{"compound": "trigonal Al2Ga4Te7", "space_group": "P31m", "method": "a learned potential, on a structure that the potential relaxed and DFT didn't", "volume of the MLFF-optimized structure without DFT optimization [Å³/atom]": 29.69, "MLIP formation energy (MLIP-relaxed structure, no DFT relaxation) [eV atom⁻¹]": -0.380, "energy relative to competing phases from a machine-learning potential, on a geometry optimized with the potential but not with DFT [meV/atom]": 110}
{"compound": "Li4NiCuN2", "space_group": "P-3m1", "method": "a learned potential, on a structure that the potential relaxed and DFT didn't", "volume of the MLFF-optimized structure without DFT optimization [Å³/atom]": 10.66, "MLIP formation energy (MLIP-relaxed structure, no DFT relaxation) [eV atom⁻¹]": -0.315, "energy relative to competing phases from a machine-learning potential, on a geometry optimized with the potential but not with DFT [meV/atom]": 42}
{"compound": "tetragonal IrMn3B", "space_group": "P4/mmm", "method": "a learned potential, on a structure that the potential relaxed and DFT didn't", "volume of the MLFF-optimized structure without DFT optimization [Å³/atom]": 13.38, "MLIP formation energy (MLIP-relaxed structure, no DFT relaxation) [eV atom⁻¹]": -0.041, "energy relative to competing phases from a machine-learning potential, on a geometry optimized with the potential but not with DFT [meV/atom]": 267}
{"compound": "trigonal AlFeTi4", "space_group": "P3m1", "method": "a learned potential, on a structure that the potential relaxed and DFT didn't", "volume of the MLFF-optimized structure without DFT optimization [Å³/atom]": 15.48, "MLIP formation energy (MLIP-relaxed structure, no DFT relaxation) [eV atom⁻¹]": -0.099, "energy relative to competing phases from a machine-learning potential, on a geometry optimized with the potential but not with DFT [meV/atom]": 183}